Task: estimate the r2SCAN meta-GGA result for tetragonal V2FeGe (P4_2/mmc, No. 131).
Answer: ΔEf -0.28 eV per atom

Q: What does HSE06 hybrid DFT give for SrCuP (P63/mmc)?
A: The ΔEf is -0.94 eV per atom.

Task: estimate the r2SCAN+rVV10 result for trigonal ZrW2O8 (P-3m1, No. 164).
Answer: ΔEf -2.65 eV per atom

Task: estimate the r2SCAN meta-GGA result for orthorhombic GdCoSi2 (Cmcm, No. 63).
Answer: ΔEf -0.72 eV per atom

Q: What does DFT (PBEsol) give for orthorhombic TiNb4In (Cmmm, No. 65)?
A: The ΔEf is -0.07 eV per atom.

Task: estimate the r2SCAN meta-GGA result for Hf2Rh3Cd (P4/mmm).
Answer: ΔEf -0.83 eV per atom

Task: estimate the r2SCAN+rVV10 result for monoclinic LiH5C3O4 (P2_1/c, No. 14).
Answer: ΔEf -0.96 eV per atom

Task: estimate the r2SCANh result for monoclinic Hg8Zn7NiO16 (C2/m, No. 12).
Answer: ΔEf -0.95 eV per atom